Computed values

| crystal | case | method | remark | mean energy of the lowest Ta d level in the conduction band (above the valence band edge) [eV] | bottom of the lowest Ta d level in the conduction band (above the valence band edge) [eV] | top of the lowest Ta d level in the conduction band (above the valence band edge) [eV] | filling of the lowest Ta d level in the conduction band [%] | share on Ta of the lowest Ta d level in the conduction band [%] |
|---|---|---|---|---|---|---|---|---|
| P42/mnm SnO2 with [Ta_Sn] = 1.7×10²¹ cm⁻³ (6.25% of Sn sites) | neutral dopants in a periodic supercell, undoped r2SCAN lattice parameters, without SOC | DFT-r2SCAN | not checked against measurements | 3.44 | 3.15 | 3.52 | 7 | 56 |
| cubic In2O3 (Ia-3) doped with 1.9×10²¹ cm⁻³ Ta (6.25% of the In sites) | periodic supercell, dopant charge state q = 0, site next to 6 O, undoped r2SCAN cell parameters, site point group 2, SOC not included | DFT-r2SCAN | not checked against measurements; another form is close in energy, and other methods may prefer it; its carriers just fill a band of the ordered array, and might be free in a random alloy | 4.38 | 4.08 | 4.53 | 0.0 | 50 |